Calculated properties

Compound	Symmetry	System	lab value	Functional	Remark	Formation energy [eV/atom]
anti-CdCl2-type caesium oxide	R-3m, no. 166	-	formation enthalpy -346 kJ/mol (hexagonal, 298 K)	DFT-PBE	doubtful: it includes the strain energy of another functional's geometry	-0.99
In4Sb4SeSTe10	P1	-	-	DFT (LDA)	doubtful: it includes the strain energy of another functional's geometry	-0.18
orthorhombic ZrTiSe4	Cmmm, no. 65	-	-	DFT-PBEsol	-	-1.08
rhombohedral ScZnAlO4	R3m, no. 160	-	-	DFT-PBEsol	-	-2.83
orthorhombic Ta2NbWMo2	Cmm2, no. 35	-	-	r2SCAN+D3(BJ)	doubtful: it includes the strain energy of another functional's geometry	-0.08
ilmenite CdSnO3	R-3	-	-	DFT-PBE	doubtful: it includes the strain energy of another functional's geometry	-1.42
Sn2Ge2S4Te3Se	-	isolated sheet	-	PET-OMat-S (machine-learned potential)	-	-0.11
tetragonal FePt2Ni	P4/mmm, no. 123	-	-	DFT-PBE	-	-0.18
Bi2Sb2SeSTe4	-	isolated sheet	-	DFT-r2SCAN	-	-0.25
orthorhombic GeSiO4	C2221, no. 20	-	-	DFT-PBE	doubtful: it includes the strain energy of another functional's geometry	-2.10
cubic Al4As3P	P-43m, no. 215	-	-	DFT-r2SCAN	-	-0.66
InTe	C2/m	-	InTe (I4/mcm): formation enthalpy -17.2 kcal/mol (298 K)	DFT-PBEsol	-	-0.27
InGaAs2	Pmc21	-	-	revPBE	doubtful: it includes the strain energy of another functional's geometry	-0.26
monoclinic SiC (silicon carbide)	C2/m, no. 12	-	SiC (phase not stated): formation enthalpy -65.3 kJ/mol (298 K, marked uncertain)	r2SCAN+D3(BJ)	-	0.20
monoclinic B6P5N	Cm, no. 8	-	-	DFT-r2SCAN	-	-0.43
trigonal Ga4Al4P7As	P3m1, no. 156	-	-	DFT (LDA)	doubtful: it includes the strain energy of another functional's geometry	-0.48